DFT results

crystal & symmetry & functional & calculated band gap [eV] \\
\hline
IrCo & Fddd & mBEEF & 0.0 \\